DFT results

γ-triphosphorus pentanitride
functional: an optimally tuned hybrid (PBE-based)
calculated band gap indirectness (E$_{dir}$ − E$_g$) from the optimally tuned hybrid: 0.69 eV
tuned short-range Hartree–Fock exchange fraction: 24.3 %
spread of the WF selected for tuning: 1.24 Å²

zincblende cadmium selenide (F$\bar{4}$3m)
functional: an optimally tuned hybrid (PBE-based, with a spin-orbit correction)
calculated band gap indirectness (E$_{dir}$ − E$_g$) from the optimally tuned hybrid: 0.00 eV

cubic In$_5$AgS$_8$
functional: an optimally tuned hybrid (PBE-based, with a spin-orbit correction)
calculated band gap indirectness (E$_{dir}$ − E$_g$) from the optimally tuned hybrid: 0.06 eV

Nb$_2$SrO$_4$ (Pbcm)
functional: an optimally tuned hybrid (PBE-based, with a spin-orbit correction)
calculated band gap indirectness (E$_{dir}$ − E$_g$) from the optimally tuned hybrid: 0.32 eV

RbMoSbO6 (Ima2)
functional: an optimally tuned hybrid (PBE-based, with a spin-orbit correction)
calculated band gap indirectness (E$_{dir}$ − E$_g$) from the optimally tuned hybrid: 0.03 eV

LaOS (Cmce)
functional: an optimally tuned hybrid (PBE-based, with a spin-orbit correction)
calculated band gap indirectness (E$_{dir}$ − E$_g$) from the optimally tuned hybrid: 0.59 eV

ZnKAs (P6$_3$/mmc)
functional: an optimally tuned hybrid (PBE-based, with a spin-orbit correction)
calculated band gap indirectness (E$_{dir}$ − E$_g$) from the optimally tuned hybrid: 0.00 eV

Ga$_2$Cu$_2$Se$_3$S (C2)
functional: an optimally tuned hybrid (PBE-based, with a spin-orbit correction)
calculated band gap indirectness (E$_{dir}$ − E$_g$) from the optimally tuned hybrid: 0.00 eV